When SrPd<sub>4</sub>Si<sub>2</sub> (strontium palladium silicide) (P4<sub>2</sub>/mnm) is calculated with r²SCAN, the difference in adsorption energy (H minus CO) at the r2SCAN level is 1.06 eV.
We ran the study of adsorption in the RPA (on RPBE's orbitals and structures) on the (0 1 0) facet of Sc<sub>2</sub>AgSe (scandium silver selenide) (Cmcm) and found that its RPA site-preference energy of CO (top minus best other site) is -0.49 eV.
When the (1 1 0) facet of Sc<sub>2</sub>S (scandium sulfide) (P4/nmm) is calculated with GGA-PBEsol, the work function is 3.17 eV.
We ran HSE06 with spin-orbit coupling where it matters, averaged at 300 K, over all directions on Cu2InAlTe2Se2 (C2) and found that its direction-averaged hole mass from HSE06 is 0.44 mₑ.
We ran HSE06+D3 on ErBiCl<sub>6</sub> (erbium bismuth chloride) (C2) and found that its volume per atom is 29.4 Å^3/atom.
We ran r2SCAN+rVV10 on Mg<sub>4</sub>Rh<sub>3</sub>Ag intermetallic (R-3m) and found that its ΔH<sub>f</sub> is -0.42 eV/atom.
When BaPtGe<sub>2</sub> (barium platinum germanide) (Cmcm) is calculated with r²SCAN, the ρ<sub>calc</sub> is 8.48 g cm⁻³, the decomposition energy (negative if stable) is 39 meV atom⁻¹, the cohesive energy of the solid is 4.64 eV/atom and the density of states at the Fermi energy is 0.52 per eV per atom.
When TiRb<sub>2</sub>Te<sub>2</sub>Se (P-1) is calculated with r2SCAN+rVV10, the ΔH<sub>f</sub> is -1.21 eV/atom.
We ran RPBE on the (0 0 1) facet of ErCuSb<sub>2</sub> (erbium copper antimonide) (P4/nmm) and found that its adsorption energy of atomic hydrogen at the GGA-RPBE level is 0.37 eV.
We ran r²SCAN on the (3 1 0) facet of Cr<sub>3</sub>Ni<sub>7</sub> intermetallic (C2/m) and found that its work function is 4.39 eV.
When the (001) surface of TiVN (P4/nmm) is calculated with r²SCAN, the specific surface energy is 1.84 J/m^2.
We ran r2SCAN, Reuss's bound at 300 K on YWB<sub>4</sub> (yttrium tungsten boride) (Pbam) and found that its bulk modulus (Reuss bound) at 300 K calculated with r²SCAN is 221.1 GPa.
We ran DFT-LDA on Sc<sub>6</sub>N<sub>5</sub> (scandium nitride) (C2/m) and found that its calculated E<sub>g</sub> is 0.00 eV.
When the (0 0 1) facet of ZrVSi (zirconium vanadium silicide) (P4/nmm) is calculated with RPA, on RPBE's structures, the CO adsorption energy E<sub>ads</sub> calculated within the random-phase approximation (RPA) is -1.54 eV.
When TlCa8Cr7F40 (P-1) is calculated with r2SCAN+U, the ΔH<sub>f</sub> is -3.47 eV/atom.
When the (100) surface of MgO2 (Pa-3) is calculated with r²SCAN, the electron affinity χ from a semilocal functional is 1.46 eV and the semilocal IP is 6.15 eV.
When the (061) surface of Tm2Ni2In (Cmmm) (no spin) is calculated with r²SCAN, the work function is 3.57 eV.
We ran r²SCAN on a silver perrhenate scheelite(1 1 2) slab (remark: on (112), next to Ag and O) and found that its r²SCAN barrier height ΔE‡ for dissociating adsorbed H<sub>2</sub> is 1.14 eV, its r2SCAN E<sub>act</sub> for surface dissociation of H<sub>2</sub> (gas-phase initial state) is 0.989 eV and its transition-state (TS) energy for H<sub>2</sub> splitting at the r2SCAN level is 0.99 eV.
When Ti6Al2C (Fm-3m) is calculated with OFR2 (remark: the magnetic order is undecided), the max. atomic moment is 0.18 Bohr magnetons, the magnetisation μ<sub>0M</sub> is 0.17 T and the magnitude of the spin polarization at the Fermi level is 77 %.
We ran r²SCAN on TiNb<sub>3</sub>O<sub>6</sub> (titanium niobium oxide) (R-3) and found that its total magnetic moment per atom is 0.00 μB per atom.
When Pb3Ti2O7 (I4/mmm) is calculated with HSE, the HSE06 conduction-band complexity factor is 6, the HSE06 electron effective mass along the lightest direction is 0.47 mₑ, the minimum same-k energy spacing from the lowest conduction band to the next near the conduction band minimum in HSE06 is 0.00 eV, the assured Fermi surface complexity factor for electrons from HSE06 is 6, the assured DOS mass m<sub>d</sub>* for electrons from HSE06 is 2.33 mₑ and the smallest vertical energy difference, up to 5 eV, between the electron band and the next band near the conduction band edge in HSE06 is 0.00 eV.
When FeCoAl2 (P4/mmm) is calculated with r²SCAN, the incompressibility is 129 GPa.
We ran r2SCAN+rVV10 on Cu<sub>2</sub>SrGeS<sub>4</sub> (P3<sub>2</sub>21) and found that its incompressibility is 68 GPa.
When Mg<sub>2</sub>Au intermetallic (Pnma) is calculated with r²SCAN, the ΔH<sub>f</sub> is -0.52 eV/atom.
When Pd6InBi (P4/mmm) is calculated with r²SCAN, the volume per atom is 16.6 Å^3/atom.
We ran HSE06 (on a learned potential's structures, which DFT didn't relax again where its forces were small, with any size correction from that potential's own relaxations, and in HSE06's lattice) on Al<sub>2</sub>ZnGeN<sub>4</sub> (I-42m) and found that its copper interstitial migration energy along the most favorable pathway (HSE06) is 1.373 eV.
We ran RPBE on the (10-1) surface of RbMn4O8 (C2/m) (remark: on (10−1), next to Mn) and found that its dissociative chemisorption energy of O<sub>2</sub> with fragments on neighbouring sites at the RPBE level is -0.75 eV.
We ran r2SCAN+rVV10 on a neutral vacant antimony site in Sb1 Si1 Te3 (R-3, No. 148) and found that its vacancy-induced change in total magnetic moment is 0.00 Bohr magnetons.
When the (1 0 0) facet of TiTaC (titanium tantalum carbide) (C2/m) is calculated with RPBE, the adsorption energy of atomic hydrogen at the GGA-RPBE level is -1.226 eV.
We ran r²SCAN on CuZr<sub>2</sub>GeSi<sub>3</sub> (Cmcm) and found that its total magnetic moment per atom is 0.00 μB per atom.
We ran r²SCAN on the (10-14) facet of UTaC<sub>2</sub> (uranium tantalum carbide) (R-3m) and found that its specific surface energy is 1.85 J/m^2.
When Bi<sub>6</sub>UO<sub>12</sub> (bismuth uranium oxide) (R-3) is calculated with r²SCAN, the r2SCAN electronic dielectric constant is 5.52.